Calculated properties

Si, Zn(Si)–Sb(Si) complex, lowest-energy structure taken separately for each charge by HSE06 → defect relaxation volume in charge state -1 at EF = E_VBM 13.2 Å³, relaxation volume for q = -1, EF at the CBM 16.0 Å³, sensitivity of the defect formation energy to biaxial tensile strain in the (001) plane, charge state -1, electron chemical potential at the VBM -101 meV/%, strain derivative of the defect formation energy for uniaxial stress along [110] (tensile strain positive), charge state -1, EF at the VBM, minimum over defect orientations -52 meV/%, max ∂E_form/∂ε for [110] uniaxial stress, tension positive, maximum taken over orientations, charge state q = -1, εF = VBM -43 meV/%
4H-SiC, F(C)–Be(Si) complex, lowest-energy structure taken separately for each charge by DD-r²SCAN (remark: not checked against measurements) → defect relaxation volume in charge state +1 at EF = E_VBM 1.4 Å³, relaxation volume for q = +1, EF at the CBM 1.9 Å³, sensitivity of the defect formation energy to biaxial tensile strain in the (001) plane, charge state +1, electron chemical potential at the VBM -57 meV/%, strain derivative of the defect formation energy for uniaxial stress along [100] (tensile strain positive), charge state +1, EF at the VBM, minimum over defect orientations -38 meV/%, max ∂E_form/∂ε for [100] uniaxial stress, tension positive, maximum taken over orientations, charge state q = +1, εF = VBM 8 meV/%